First-principles data

Compound; Symmetry; Method; E_f [eV per atom]
rhombohedral tungsten diboride; R-3m, rhombohedral; r²SCAN; -0.3
Li4P4O8N4H4·4H2O; P-1; r²SCAN; -1.5